| formula | symmetry | method | mixing energy relative to Sr4SnO6 and Sr4PbO6 in the R-3c structure [meV per atom] |
|---|---|---|---|
| Sr8SnPbO12 | R-3 | LDA | 0.503 |